## Ni3Cu in R-3m
PBEsol+SOC results
magnetic moment: 0.4 μB per atom

## Fe3 Ru1 Ta2 in P6₃/mmc
GGA-PBEsol results
magnetic moment: 0.2 μB per atom

## Co3 Hf1 Zr2(10-10) surface in P-3m1, 11.5 Å thin film
HISS results
remark: doubtful
magnetic moment: 0.4 μB per atom

## Au8 Ni1(001) surface in I4/mmm, 4.0 Å thin film
PBEsol+SOC results
magnetic moment: 0.1 μB per atom

## Mg4 Ni1 Sc5 in P4/mmm
r²SCAN results
magnetic moment: 0.0 μB per atom

## Ag1 Co2 F8 Ni1, (010)-oriented film, ~10 Å thick, indexed on the ordered crystal's axes, outermost F replaced by Cl
HSE results
magnetic moment: 0.8 μB per atom

## Ni6Ag2Co3CuSn4 in Cm
HSE results
magnetic moment: 0.4 μB per atom

## MnIrSn in F-43m
TM results
magnetic moment: 1.2 μB per atom

## Nb5Fe in Cmmm, (100) surface, 4.5 Å film
GGA-PBEsol results
magnetic moment: 0.0 μB per atom

## Co2 Ni2 Pt1, (10-11)-oriented film, ~9 Å thick, indexed on the ordered crystal's axes, outermost Co replaced by Fe
GGA-PBEsol results
magnetic moment: 1.2 μB per atom

## Y3MnAl3SiGe in P-6
GGA-PBEsol results
magnetic moment: 0.2 μB per atom

## Ba2HoTaO6 in I4/m
HSE results
magnetic moment: 0.4 μB per atom

## Gd1 S2(001) surface in P2₁/c, 15.5 Å thin film
HSE results
magnetic moment: 2.3 μB per atom

## Ca2RuCuO6 in R3
HSE results
remark: doubtful
magnetic moment: 0.1 μB per atom

## Ga1 Rh2 V1 in I4/mmm
HISS results
magnetic moment: 0.4 μB per atom

## Fe2 Ni2 Pd1 Pt1(101) surface in P4/mmm, 10.2 Å thin film
HISS results
remark: doubtful: the cells may be in different spin or electronic states, so their differences needn't come from the stated change
magnetic moment: 1.5 μB per atom

## Mn2 Pt3 Ti1(010) surface in Cmmm, 5.9 Å thin film
r²SCAN+SOC results
remark: not the ground state; doubtful
magnetic moment: 1.3 μB per atom

## Fe2Pt2Ni3 in C2/m
r²SCAN results
magnetic moment: 1.2 μB per atom

## NiCl2 in P63mc, sheet, 1 layer
r²SCAN+rVV10+SOC results
magnetic moment: 0.7 μB per atom

## Ca2 Cu1 F8 in C2/m
r²SCAN+SOC results
magnetic moment: 0.1 μB per atom

## Co3 Fe1 Pd1 in Cmcm
LDA results
magnetic moment: 1.5 μB per atom

## Cl3 Np1(0001) surface in P6₃/m, 4.2 Å thin film
HSE results
magnetic moment: 1.0 μB per atom

## Cr2 Pt8 V1(001) surface in Immm, 11.5 Å thin film
vdW-DF2 results
magnetic moment: 0.5 μB per atom

## Ge4 V1 W1(110) surface in P4/mmm, 9.3 Å thin film
r²SCAN results
magnetic moment: 0.3 μB per atom